DFT results

Compound & Case & Method & Remark & Core-level C 1s binding energy (from the vacuum level of the adsorbate-free surface, calibrated to one measured line) [eV] \\
\hline
hydroxylated monoclinic HfO2(-111), with 2.3 terminal OH and 2.3 bridging OH per nm² & C atom (in C4H12N2Sb; bonded to 3 H and N; 1.2 Å above the adsorbate-free surface's top heavy atom) of the adsorbed product of the step O-H* + Sb(NMe2)3 → O-Sb(NMe2)2* + HNMe2, coverage 0.76 per nm² & r²SCAN ΔSCF on r²SCAN+rVV10 geometries & its lab check passed, but had no case like this; the product may have lower forms; less sure, as electrons probably drifted into a level that the hole pulls down & 290.42 \\